Computed values

MoNF₄* decomposition to MoNF₃* + F* over Mo/N-terminated β-Mo₂N(001) / optB88-vdW//rev-vdW-DF2 (remark: the same calculation in rev-vdW-DF2 missed its lab check; the barrier may be too low, as DFT didn't follow the whole path) / activation barrier from the adsorbed reactant 0.27 eV
zincite (ZnO), tin-vacancy pair (Sn_Zn–V_Zn), charge +2, spin 1, about Cs symmetry, nucleus: Zn with 4 O at 1.94 to 2.01 Å, 2.01 Å from the atom with the most spin, mean of 2 alike / DFT-HSE06 (remark: the isotropic part lacks core polarization) / isotropic ⁶⁷Zn hyperfine coupling a -9.93 MHz / axial ⁶⁷Zn hyperfine coupling b (A∥ = a + 2b) -0.96 MHz
the gas-phase ion-pair formation e⁻ + BF(NH2)2 → B(NH2)2⁺ + F⁻ + e⁻ / PBE0-D3(BJ)//ωB97X-D3(BJ) (remark: not checked against measurements) / thermochemical threshold energy at 0 K 9.68 eV
gas-phase abstraction Ir(MeCp)(chd) + Cl → Ir(cyclo[C(CH2)CHCHCHCH])(chd) + HCl, chd: 1,3-cyclohexadiene / ωB97X-D3(BJ) / C-H distance (reacting bond in the first reactant) 1.10 Å / C-H Mayer bond order (reacting bond in the first reactant) 0.96 / Hirshfeld charge on the Ir in the first reactant 0.15 e / Hirshfeld charge on the C at the reaction site in the first reactant -0.11 e
polar Pca2₁ HfO₂ containing Sr on 3.12% of cation sites together with compensating O-site vacancies on 1.56% of O sites, (001)-oriented film at -3% epitaxial strain, biaxial, one Hf₃₁SrO₆₃ special quasirandom structure, uniform switching in which polar layers become spacers and vice versa / r2SCAN+rVV10 (remark: this method missed its lab check; real films switch at far lower fields) / intrinsic coercive field from the path's steepest slope (forward) 16.9 MV/cm / intrinsic coercive field from the path's steepest slope (backward) 15.6 MV/cm
Ir(111) slab with a p(2×2) array of O adatoms in threefold fcc positions (¼ monolayer), F atom (in C4F5; bonded to C; F-C 1.37 Å; one of 4 alike) of reacted hexafluorobutadiene (split into F (on Ir) and C4F5 (on Ir and O)), surface concentration Γ = 0.98 nm⁻² / PBEsol ΔSCF on r2SCAN+rVV10 geometries (remark: not checked against measurements; other products may be lower) / core-level F 1s binding-energy shift (relative to F bonded to C in gaseous C4F6, 1.35 Å from its heavy neighbour, after adding the adsorbate-free surface's work function) -2.72 eV
gas-phase dissociative ionization e⁻ + BMe2Et → BMe2⁺ + C2H5 + 2 e⁻ / B2GP-PLYP-D3(BJ)//ωB97X-D3(BJ) (remark: not checked against measurements) / thermochemical threshold energy at 0 K 10.15 eV
the gas-phase dissociation AlHCl2⁻ → AlCl2⁻ + H / ωB97M-V//ωB97X-D3(BJ) (remark: not checked against measurements) / dissociation energy at 0 K 2.01 eV
water interstitial (H2O or 2 OH) in amorphous In-Ga-Zn oxide of atomic ratio In:Ga:Zn = 1:1:4 / DFT-r2SCAN (remark: a learned potential made the glass; not checked against measurements, and a related check on crystals missed) / standard deviation over sites beside voids of the energy as two hydroxyls less that as the whole molecule 0.63 eV
TaC [Fm3̄m, #225], ruthenium hopping between interstitial positions / PBEsol on r2SCAN geometries (remark: not checked against measurements) / migration barrier (in all three dimensions) 1.12 eV / solution energy at the highest saddle (against bulk Ru) 10.23 eV
C₆H₆/Ru(0001) adsorption system / rev-vdW-DF2 (remark: this method missed its lab check) / adsorption energy (negative if bound) -2.45 eV / formation energy (against CH4(g) and H2(g)) 3.92 eV
a-InGaZnO₄ (cooling rate 3 K/ps), Zn atom (neighbours O at 1.90, 1.92, 2.02 and 2.41 Å; nearest metal In at 3.01 Å; 2.5 Å from the defect) at an O vacancy (charge +2; the missing O was bonded to 2 In and 1 Zn; nearest metals In at 2.2 Å, Zn at 2.5 Å, Ga at 2.9 Å, In at 3.4 Å and Zn at 3.5 Å) / r2SCAN ΔSCF (remark: not checked against measurements; a learned potential made the glass; without the cell's charged background, about 0.2 eV higher per unit of positive charge) / core-level Zn 2p binding-energy shift (relative to its element's mean in the defect-free film) 0.73 eV
SiH₃N(CH₃)₂* decomposition to N(CH₃)₂* + SiH₃* on an Si-terminated MnP-type RhSi(011) slab with axes labelled so that b < a < c / optB88-vdW//rev-vdW-DF2 (remark: the same calculation in rev-vdW-DF2 missed its lab check; it probably has a faster way to split) / activation barrier from the adsorbed reactant 0.63 eV / energy of the transition state relative to the gas-phase reactant -1.07 eV
c-[C(C)CCHCHCH]* → CCHCHCHCC* on Rh(211) / r2SCAN+rVV10//rev-vdW-DF2 (remark: the same calculation in rev-vdW-DF2 missed its lab check; the slab's lower magnetic state isn't used) / activation barrier from the adsorbed reactant 0.74 eV
Si(100)-(2×1), with one OH and one H on each dimer, and every OH on the same side of the row, reaction O-H* + AlCl3 → O-AlCl2* + HCl (first ligand exchange), 1.18 nm² cell / HSE06-D3(BJ)//r2SCAN+rVV10 (remark: r2SCAN+rVV10 missed its lab check on barriers) / activation barrier (from the adsorbed state) 0.98 eV / transition-state energy (relative to the separated reactants) -1.08 eV / reverse barrier (from the adsorbed products) 0.57 eV
beta-Si₃N₄, osmium atom occupying a silicon lattice site (Os_Si), total magnetic moment 1 μB for q = -1 and 0 μB for q = -2, metastable configuration at q = -1 / HSE06 + one-dimensional multiphonon theory (remark: one charge is never the lowest (negative U); the spin is unsure; from an extrapolated curve; other routes probably dominate; such values missed their lab check badly, and real capture can be far faster) / direct multiphonon capture cross-section at 300 K (hole capture at charge -2) 3.7e-17 cm² / direct multiphonon capture cross-section at 150 K (hole capture at charge -2) 3.1e-17 cm² / direct multiphonon capture cross-section at 450 K (hole capture at charge -2) 6.2e-17 cm² / direct multiphonon capture coefficient at 300 K (hole capture at charge -2) 4.2e-10 cm³/s / activation energy of the capture cross-section near 300 K (hole capture at charge -2) 0.02 eV
wurtzite AlN, beryllium-vacancy pair (Be_Al–V_Al), overall spin moment 1 μB when the defect charge is -1, 0 μB when it is -2 / DFT-HSE06 (remark: the spin is unsure; may be a broken-symmetry spin state; the pair isn't bound at some charges) / transition level above valence band (-1/-2) 2.26 eV / transition level below conduction band (-1/-2) 3.34 eV
AlHI₂(a) → AlHI(a) + I(a) on NiAl(110)-Al/Ni / optB88-vdW//rev-vdW-DF2 (remark: the same calculation in rev-vdW-DF2 missed its lab check) / activation barrier from the adsorbed reactant 0.12 eV / energy of the transition state relative to the gas-phase reactant -2.00 eV
amorphous InGaZnO_x (In/Ga/Zn molar ratio 4/2/3), O atom (bonded to 2 In and 1 Ga; 3.75 Å from the defect) at interstitial H (charge -1; as a hydroxyl; nearest metals Zn at 2.3 Å, Ga at 2.5 Å, Zn at 2.6 Å, In at 2.8 Å and Zn at 2.9 Å) / DFT-r2SCAN (remark: not checked against measurements; a learned potential made the glass; it may ionize in a larger cell; metals trap two of the electrons, and in HSE06 such forms are almost never as stable as charge +1; includes a lasting rearrangement of the glass; without the cell's charged background, about 0.2 eV higher per unit of positive charge; with the core hole its sign may differ) / initial-state O 1s binding-energy shift (relative to its element's mean in the defect-free film) -0.29 eV / initial-state O 1s binding-energy shift (relative to the same atom without the defect) 0.08 eV
α-cristobalite SiO₂(101) with 4.9 Q³ silanols/nm², O atom (in C6H17HfN2O; bonded to H and Hf; accepting an H bond from O) of the adsorbed product of the step O-Hf(NEtMe)3* + H2O → O-Hf(NEtMe)2(OH)* + HNEtMe (earlier: Hf(NEtMe)4 binds at O-H and loses NEtMe as HNEtMe), surface concentration Γ = 0.61 nm⁻² / r2SCAN+rVV10 (remark: the product may have lower forms) / bond length O-H 0.96 Å / bond length O-Hf 2.01 Å / hydrogen-bond length from H to its acceptor (accepted from O) 1.66 Å / height above the adsorbate-free surface's top heavy atom 1.4 Å
amorphous HfO₂ with an unpassivated surface, etch step *OH + *OH → *O + H2O(g) (H2O forming from OH and a neighbouring OH; once the site has reacted with 2 HBr), lateral cell area of 1.19 nm² / transition-state theory on RPBE//r2SCAN+rVV10 (remark: not checked against measurements; one patch of a glass that a learned potential made; the initial surface may have a lower form; the products lie above the transition state) / log10 of the rate constant of crossing the barrier in s⁻¹ (25 °C) -6.6 / log10 of the rate constant of crossing the barrier in s⁻¹ (250 °C) 1.8 / log10 of the rate constant of crossing the barrier in s⁻¹ (600 °C) 6.3
Ni₃Si [Pm3̄m, #221], carbon interstitial (Cᵢ) / DFT-PBEsol (remark: not checked against measurements) / formation energy relative to that of C's most stable site (extreme Ni-rich limit, where a native defect costs no energy) 0.00 eV / formation energy relative to that of C's most stable site (extreme Si-rich limit, where a native defect costs no energy) 0.00 eV / formation energy relative to that of C's most stable site (chemical potentials midway between their two extremes) 0.00 eV
interface between SiO₂ and Si(110) in model 2, Si dangling bond (backed by three Si, a centre of the Pb family) near the interface, depth in Si = 1.2 Å, relative to interface 1 / DFT-r2SCAN (remark: one site in one model; one charge is only metastable; the same calculation in HSE06 failed its lab check) / transition level above valence band of Si (+1/0) -0.10 eV
non-crystalline SnO₂, reaction Sn-O + HF → Sn-F + H-O of one molecule with one Sn-O bond, bond selected as typical, Sn–O distance 2.25 Å, first shell of 6 O for the attacked Sn and 3 Sn for the leaving O, Sn–O–Sn angles involving the bond 106°, 118° / r2SCAN+rVV10 (remark: a learned potential made the glass) / theoretical gap of the cell at Γ (before the molecule comes) 1.26 eV